Calculated properties

[hybrid DFT (HSE06)] V_O complex with 2 N replacing 2 neighboring O, near the a-La2O3/a-SiO2 interface, depth in a-La2O3 = 1.8 Å, relative to interface 1 (remark: one site in one model; a metastable level; the glass itself may hold the carrier; involves a charge at which two N have bonded as N2 or its anion; the defect moves or rebonds away from this site; includes a wider rearrangement of the stack; an unsure charge correction; this method missed its lab check): +2/+1 trap level above the valence band edge of amorphous La2O3 = 4.37 eV